lanthanum gold silver silicide (La2AuAgSi2) (space group #187) by SevenNet-0 (machine-learned potential) => shear modulus (Hill average) 23.14 GPa, Young's modulus (Hill average) 63.04 GPa, elastic constant C11 115.0 GPa, elastic constant C12 70.26 GPa, elastic constant C13 57.40 GPa, elastic constant C33 93.84 GPa
tin lead cadmium selenide (Sn4PbCdSe6) (space group #12) by hybrid DFT (HSE06) => onset of strong absorption (10 per μm) 1.311 eV, reflectance at 589 nm 53.53 %, refractive index at 589 nm 5.039, extinction coefficient at 589 nm 2.628, refractive index at 193 nm 0.936, extinction coefficient at 193 nm 1.543
magnesium mercury zinc sulfide (Mg2HgZnS4) (space group #8) by PBEsol+D3(BJ) => volume 21.7 Å³ per atom
Cl5Cs2NaNbO (space group #107) by SevenNet-0 (machine-learned potential) (remark: without LO-TO splitting) => highest zone-center phonon 889 cm⁻¹